clean AlN(000-1)-2×2 with Al adatoms, neutral P atom on N's site, 1.00 nm² cell by r2SCAN+rVV10 => mean length of the P atom's bonds to the host (in the top atomic layer (a site that bears an adatom)) 2.35 Å, d̄(P–host), top layer, threefold site 2.25 angstrom, avg. P-host bond length (P in atomic layer 3) 2.26 angstrom, average P–host bond length in the fifth layer 2.19 angstrom